r²SCAN on r²SCAN+rVV10 geometries predicts that a surface Cu atom (bonded to 9 Cu, and to Ni of the adsorbate; level with the adsorbate-free surface's top heavy atom; one of 3 alike) beside the adsorbed product of the step Ni(CO)4 → Ni(CO)3* + CO* on clean Cu(111) (coverage = 1.14/nm2) (remark: the product may have lower forms) has a Bader atomic charge q(Cu) in the electronic ground state of 0.01 e and a QTAIM charge of Cu in the presence of the core hole, including the hole's charge of 0.51 e.
binary-encounter-Bethe (BEB) theory on G0W0 levels//ωB97X-D3(BJ) gives gaseous SiF2(OSiH3) (name: difluoro(siloxo)silicon) (remark: not checked against measurements) a 10 eV total electron ionisation (EI) cross-section of 0.00557 Å², a 12 eV total electron ionisation (EI) cross-section of 0.134 Å², a 15 eV total electron ionisation (EI) cross-section of 0.718 Å², a 20 eV total electron ionisation (EI) cross-section of 2.58 Å², a 30 eV total electron ionisation (EI) cross-section of 5.90 Å² and a 50 eV total electron ionisation (EI) cross-section of 8.92 Å².
optB88-vdW//rev-vdW-DF2 gives the reaction Mo((CH3)3CN)2(N(CH3)2)2* → Mo((CH3)3CN)2(CH3NCH2)(N(CH3)2)* + H* on Mo/Si-terminated tetragonal MoSi2(110) (remark: the same calculation in rev-vdW-DF2 missed its lab check) a forward barrier Ea,fwd, referenced to the adsorbed reactant of 0.38 eV and a TS energy vs. gas-phase reactant of -2.90 eV.
transition-state theory on r²SCAN+rVV10 gives the reaction Ti-O + H2 → Ti-H + H-O of one molecule with one Ti-O bond in SrTiO₃ in the amorphous state (at one 1.79 Å bond of the attacked TiO5 unit, selected for low transition-state energy, the leaving O bound to 1 Ti and 3 Sr at 108°, 119° and 131° from the bond) (remark: not checked against measurements; a learned potential made the glass; other bonds change too; the search is unsure in glasses with a metal; reducing the cations instead may be far more favourable; the attacked bond doesn't fully break; no tunnelling or back reaction) a log10 of the reaction rate per bond in s⁻¹ at 400 °C, in equilibrium with the gas at 1 bar of 0.2 and a log10 of the reaction rate per bond in s⁻¹ at 900 °C, in equilibrium with the gas at 1 bar of 2.8.
HSE06 gives a scandium atom occupying a barium lattice site in rhombohedral BaTiO₃ (remark: this method missed its lab check on levels) a spectral width of the emission at room temperature (h⁺ capture, initial q = 0) of 0.68 eV.
r²SCAN gives an H interstitial near where HfO₂ meets the (0001) face of GaN (in GaN, 0.1 Å from interface 2 on its N face (000-1) facing HfO₂, relaxed with 1 N bond(s) at charge +1 and 2 Hf bond(s) at charge -1) (remark: one site in one model; the same calculation in HSE06 missed its lab check) a +1/-1 CTL relative to the GaN VBM of 2.27 eV.
r²SCAN predicts that Si-doped GaP (F-43m, 3.9×10²⁰ cm⁻³, 1.56% of P sites substituted) (neutral dopants in a periodic supercell, undoped r2SCAN lattice parameters, without SOC) (remark: the same calculation in HSE06 missed its lab check) has a calculated shift in band-gap energy when the undoped host is given as many holes, balanced by a uniform negative background charge of 0.012 eV, an optical effective mass m*_opt of the dopant-free host with as many holes and a uniform neutralizing background of 0.441 mₑ and an unscreened plasma frequency ħω_p (undoped host, same hole density, compensating jellium) of 1.10 eV.
a mean-field microkinetic model on optB88-vdW//rev-vdW-DF2 (worse than guessing on published processes) predicts that thermal ALD of Mo2N on Mo/N-terminated β-Mo2N(001) from Mo((CH3)3CN)2(N(CH3)2)2, then (CH3)3CNH2 (doses: 10 Pa for 2 s then 100 Pa for 10 s, with 5 s purges) (remark: this model missed its lab check; the model lacks some of a nitride's states, so a lack of growth may be false; the model has no sink for the precursor's carbon, so any that stays limits growth; saturation is unsure, as dense layers rebuild the surface; no growth of Mo2N, with solid C favoured; that may be false, as this functional puts deposition too far uphill) has a net Mo gain per ALD cycle at a substrate temperature of 100 °C of 0.00 atoms/nm², a net N gain per ALD cycle at a substrate temperature of 100 °C of 0.00 atoms/nm², a net Mo gain per ALD cycle at a substrate temperature of 200 °C of 0.00 atoms/nm², a net N gain per ALD cycle at a substrate temperature of 200 °C of 0.00 atoms/nm², a net Mo gain per ALD cycle at a substrate temperature of 300 °C of 0.00 atoms/nm² and a net N gain per ALD cycle at a substrate temperature of 300 °C of 0.00 atoms/nm².
r²SCAN on HSE06 geometries gives N on O's site next to a vacancy of Al in θ-Al2O3 (C2/m) (charge 0, spin 1, on the Al site with 4 O at a mean 1.77 Å and the O site with 3 Al at a mean 1.83 Å, about Cs symmetry, nucleus: O with 4 Al at 1.84 to 1.99 Å, 2.55 Å from the atom with the most spin, mean of 2 alike) (remark: in a test radical the isotropic part was over 25% off the all-electron value) a ¹⁷O A_iso of -5.03 MHz and an anisotropic part b of the ¹⁷O hyperfine interaction (A∥ = a_iso + 2b) of -2.03 MHz.
optB88-vdW//rev-vdW-DF2 predicts that atomic F adsorbed on Ru/Si-terminated CsCl-type RuSi(110) precovered with 12.3 F per nm² (0.97 nm² cell) (remark: the same calculation in rev-vdW-DF2 missed its lab check on clean surfaces; the surface itself rearranges; the layer rearranges into a lower form than its reference; the layer has a lower arrangement that the search missed; may include a further rebuilding of the surface) has an adsorption energy, with more negative values meaning stronger binding of -4.27 eV.
optB88-vdW//rev-vdW-DF2 gives the reaction Rh(EtCp)(cod)(g) + 30 HCOOH(g) → Rh(s) + 45 CO(g) + 51/2 H2(g) + 15 H2O(g) (cod: 1,5-cyclooctadiene) (remark: this method missed its lab check, putting depositions too far uphill) a ZPE-uncorrected reaction energy (electronic energies only) of 46.27 eV, a ΔrG at 200 °C, pi = 1 bar for every gas of 1.40 eV, a ΔrG at 300 °C, pi = 1 bar for every gas of -6.33 eV and a ΔrG at 400 °C, pi = 1 bar for every gas of -14.08 eV.
r²SCAN gives an O atom (bonded to 3 In; 2.66 Å from the defect) at interstitial H (charge +1; as a hydroxyl; nearest metals Zn at 2.5 Å, In at 2.6 Å, In at 2.6 Å, In at 3.0 Å and Zn at 3.2 Å) in amorphous ternary oxide containing indium and zinc in a mole ratio of 5 to 1 (remark: such values missed their lab check; a learned potential made the glass) a ¹⁷O NMR quadrupolar coupling parameter C_Q of 5.14 MHz and an asymmetry parameter of the nuclear quadrupole interaction of 0.70.